First-principles data

PBE predicts that BaScInSi$_{2}$ [Cmmm, orthorhombic] ((001)-plane biaxial strain: -1.2%) has a unit-cell parameter a of 10.85 Å, a lattice constant b of 11.91 Å, a unit-cell parameter c of 3.866 Å, a crystallographic density D$_{x}$ of 4.699 g/cm3, an avg. NN distance r$_{NN}$ of 2.776 Å and a minimum first-shell coordination distance d$_{min}$ of Sc of 2.767 Å.
r2SCAN gives ordered W$_{0.5}$Mo$_{0.5}$N [Cc, monoclinic] ((010)-plane biaxial strain: +1.5%) a unit-cell parameter a of 5.826 Å, a lattice constant b of 9.912 Å, a unit-cell parameter c of 5.744 Å, a crystallographic density D$_{x}$ of 12.33 g/cm3, an avg. NN distance r$_{NN}$ of 2.163 Å and a minimum first-shell coordination distance d$_{min}$ of Mo of 2.141 Å.
PBEsol gives FeCo$_{2}$ [P$\bar{6}$m2, hexagonal] ((0001)-plane biaxial strain: +2.4%) a unit-cell parameter a of 2.501 Å, a crystallographic density D$_{x}$ of 8.864 g/cm3, an avg. NN distance r$_{NN}$ of 2.456 Å and a minimum first-shell coordination distance d$_{min}$ of Co of 2.434 Å.
PBEsol gives Eu$_{3}$La$_{3}$Ga$_{2}$O$_{10}$ [Fmm2, orthorhombic] a unit-cell parameter a of 9.249 Å, a lattice constant b of 11.20 Å, a unit-cell parameter c of 9.774 Å, a crystallographic density D$_{x}$ of 7.689 g/cm3 and an avg. NN distance r$_{NN}$ of 2.084 Å.